Computed values

r2SCAN meta-GGA run on SrCu2Ge2 (space group I4/mmm) finished: bulk resistivity at room temperature = 11.1 μΩ·cm
r2SCAN meta-GGA run on NaAlP2S6 (space group Fdd2) finished: average volume per atom = 23.7 Å3/atom
an independent-particle absorption spectrum (r²SCAN+rVV10, shifted to HSE06's gap) run on K2HgSnTe4 (space group I-42m, No. 121) finished: birefringence (λ = 589 nm) = 1.130, real refractive index (589 nm) = 3.60, calculated offset of the absorption edge above E_g = 0.51 eV
r2SCAN meta-GGA run on RbNaSiO3 (space group P21) finished: formation energy = -2.50 eV/atom